V_O defect in amorphous InGaZnO4 generated with a cooling rate of 270 K/ps, structure 2, 168 atoms per cell
functional: HSE06 (relaxed in HSE06) + transition-state theory with r2SCAN prefactors
remark: a learned potential made the glass; not checked against measurements; corrected for the glass's own relaxation
activation energy for defect diffusion (charge +2, 100–400 °C): 1.57 eV
log₁₀(D₀ / cm² s⁻¹) for charge state +2, 100–400 °C: 0.8

O-site vacancy in amorphous quaternary In–Ga–Zn–O, In:Ga:Zn = 10:1:1, structure 1, 177 atoms per cell
functional: HISS + transition-state theory with r2SCAN prefactors
remark: a learned potential made the glass; not checked against measurements
activation energy for defect diffusion (charge +2, 100–400 °C): 1.53 eV
log₁₀(D₀ / cm² s⁻¹) for charge state +2, 100–400 °C: -0.4

H_i defect in amorphous In-Ga-Zn oxide, cation ratio In:Ga:Zn = 3:1:2, structure 1, 168 atoms per cell
functional: DD-PBE0 + transition-state theory with r2SCAN prefactors
remark: a learned potential made the glass; the activation energy is too high, to judge by measurements
activation energy for defect diffusion (charge +1, 100–400 °C): 0.91 eV
log₁₀(D₀ / cm² s⁻¹) for charge state +1, 100–400 °C: -2.7

hydrogen interstitial (H_i) in amorphous Ga-Zn oxide with Ga:Zn = 5:1, structure 4, 174 atoms per cell
functional: r2SCAN + transition-state theory
remark: a learned potential made the glass; the activation energy is too high, to judge by measurements
activation energy for defect diffusion (charge +1, 100–400 °C): 1.54 eV
log₁₀(D₀ / cm² s⁻¹) for charge state +1, 100–400 °C: -0.7